Calculated properties

At the DFT-PBEsol level, the (100) surface of NiAu2In (I4/mmm) (4.0 Å film) shows a work function Φ of 4.48 eV.
At the DFT (r2SCAN) level, the (010) surface plane of rhombohedral ordered AlAs0.5Sb0.5 (No. 166) (9.5-Å-thick slab) shows a work function Φ of 4.40 eV.
According to DFT (r2SCAN), the (11-20) surface plane of rhombohedral AlCu4Ag2 (No. 160) (5.5-Å-thick slab) has a work function Φ of 4.17 eV.
According to DFT (LDA), a (100) slab of CuPd2Zr (thickness ≈ 8 Å, indexed as {110} in the underlying tetragonal cell, Au substituted for the outermost Cu) has a work function Φ of 4.27 eV.
At the rVV10 level, a (100) film of CaIrSn (about 11 Å thick (on the ordered crystal's own axes)) shows a work function Φ of 3.61 eV.
According to DFT-PBEsol, the (110) surface plane of orthorhombic RhYGe (No. 62) (7.2-Å-thick slab) has a work function Φ of 3.69 eV.
According to DFT (r2SCAN), the (10-10) surface of PdNi5 (P-3m1) (6.6 Å film) has a work function Φ of 4.68 eV.
According to hybrid DFT (HSE06), a (110) slab of ZnNi4 (film thickness ~12 Å, {210}-oriented with respect to the parent cubic axes, Pt in place of the outermost Ni) (remark: doubtful) has a work function Φ of 4.66 eV.
At the MS1 level, an ultrathin sheet of orthorhombic PdF4 (No. 64) (number of layers: 1) shows a work function Φ of 9.45 eV.
At the WC level, the (10-10) surface plane of rhombohedral AuBaO2 (No. 166) (10.9-Å-thick slab) shows a work function Φ of 4.35 eV.
At the vdW-DF3-opt2 level, a (0001) slab of RuV2 (film thickness ~13 Å, {111}-oriented with respect to the parent cubic axes, Cr in place of the outermost V) shows a work function Φ of 4.67 eV.
According to DFT (r2SCAN), the (11-20) surface plane of trigonal VNb2TaN4 (No. 156) (5.8-Å-thick slab) has a work function Φ of 4.10 eV.